Calculated properties

- aqueous [WO<sub>2</sub>(C<sub>6</sub>H<sub>4</sub>O<sub>2</sub>)(OH)(H<sub>2</sub>O)]⁻ ion, distorted octahedral, singlet, ligand bound by 2 phenolic O; ligand, in any protonation state: catecholate: ωB97M-V/SMD//B3LYP-D4 with no outer waters lowest Wiberg bond order from W to the ligand's phenolic O 0.46, highest Wiberg bond order from W to the ligand's phenolic O 0.63, minimum W=O Wiberg bond order 1.58, highest W–oxo Wiberg bond order 1.60, WBI of the W–O(hydroxide) bond 0.77, Wiberg bond order between W and coordinated water 0.14